First-principles data

Calculations on the reaction CH3OH* → CH3O* + H* on Ru(10-15) precovered with 8.9 O per nm² (1.35 nm² cell) with rev-vdW-DF2 (remark: this method missed its lab check on clean surfaces' barriers; the layer rearranges into a higher form than its reference, and a lower one may exist; the search may have missed a lower arrangement of the layer; any barrier to entering the layer is left out) yield an apparent activation energy relative to the gas-phase reactant of 0.29 eV.

With optB88-vdW//rev-vdW-DF2, we obtain for MoO<sub>2</sub>Cl<sub>2</sub>* dissociation to MoO<sub>2</sub>Cl* + Cl* on B/Mo(321) with 16.2 B atoms/nm² (1.11 nm² of surface per periodic cell) (remark: the same calculation in rev-vdW-DF2 missed its lab check on clean surfaces' barriers; the barrier may be far too high, as the path may not begin at the reactant's lowest pose; the search may have missed a lower arrangement of the layer) an apparent activation energy relative to the gas-phase reactant of -2.82 eV.

With optB88-vdW//rev-vdW-DF2, we obtain for the reaction HCOOH* → HCO* + OH* on Ir(111) precovered with 3.1 acac per nm² (1.61 nm² cell, acac: acetylacetonate) (remark: the same calculation in rev-vdW-DF2 missed its lab check on clean surfaces' barriers; the layer has a lower arrangement that the search missed; counts from the reactant's rearranged layer; the top may be too high, as its layer is in a higher form than the reactant's; the search may have missed a lower arrangement of the layer; any barrier to entering the layer is left out) an apparent activation energy relative to the gas-phase reactant of 0.24 eV.

Calculations on the reaction Rh(C2H4)2(Cp)* → Rh(cyclo[CCHCHCHCH])(C2H4)2* + H* on Rh(100) with RPBE//rev-vdW-DF2 (remark: the barrier may be far too high, as the path may not begin at the reactant's lowest pose) yield an apparent activation energy relative to the gas-phase reactant of -0.11 eV.